At the RPBE//r2SCAN+rVV10 level, the etch step (*O)SiF3 + CH3F(g) → *OCH3 + SiF4(g) (CH3F breaking the last Si-O back bond; once the site has reacted with 2 HF) on a-SiO2 (4.1 OH/nm²) (Si site with initial Si-F bond lengths of 1.56, 1.57 and 1.57 Å and Si-O of 1.60 Å, cleavage of the 1.60 Å bond, 1.45 nm² surface cell) (remark: not checked against measurements; a better way to the gas may need less; one patch of a glass that a learned potential made; one site of one small amorphous model; the surface is metastable, as it has a lower form) shows a desorption energy of the gas-phase product of -0.38 eV.